SbPO4 [P21/m] / r2SCAN / electronic permittivity by r2SCAN: 3.39
filled skutterudite ThFe₄P₁₂ / r2SCAN / net magnetic moment: 0.00 μB per atom
Y₂BeO₄ [Pnma] / r2SCAN / electronic permittivity: 3.52 / lowest optical vibration at Γ: 75 cm⁻¹ / highest vibration at Γ, with the longitudinal shift: 1091 cm⁻¹ / mean frequency of the polar vibrations: 215 cm⁻¹
potassium trichloride (KCl₃) [Pbca] / r2SCAN+rVV10 / density: 2.18 g/cm³ / energy above competing phases: 14 meV/atom / cohesive energy: 2.48 eV/atom